cubic CdSc₂O₄ (No. 227) by r2SCAN+rVV10 → modulus of elasticity in shear 58 GPa, Young's modulus 156 GPa
monoclinic Hf₂ZrO(021) surface (No. 9) by r2SCAN → γ_surf 1.93 J/m²
triclinic Li₁₂Fe₄SbO₃(HPO₄)₃(PO₄)₄(OH) (No. 1), gap: own, wavelength: 589, thickness: 500 by r2SCAN+U with independent particles and r2SCAN+U's gap → absorption coefficient at 589 nm 0.00 per μm, photovoltaic efficiency limit for an absorber thickness of 500 nm 5.5 %, independent-particle electronic dielectric constant 2.97
orthorhombic Gd₂ZrO₅ (No. 63) by PBEsol → Hubbard-I promotion energy of an f electron into empty conduction states 9.4 eV
RbAgBi2O4 (C2/m) by optB86b-vdW → crystal density 6.88 g cm⁻³, energy relative to competing phases 30 meV/atom
Ta5Ga2C3 (R-3m), (01-12) surface by RPBE → E_ad of H using RPBE -0.118 eV
orthorhombic Sc₂Ni₂Cu(001) surface (No. 71) by RPBE → E_ad of H using RPBE -0.40 eV, energy of adsorption of CO (GGA-RPBE) -1.588 eV, E_ads(H) − E_ads(CO) (RPBE) 1.19 eV
monoclinic ZnAl₂Se₂S₂ (No. 5) by r2SCAN → crystal density 3.59 g cm⁻³, energy relative to competing phases 9 meV/atom, cohesive energy (E_coh) 3.89 eV atom⁻¹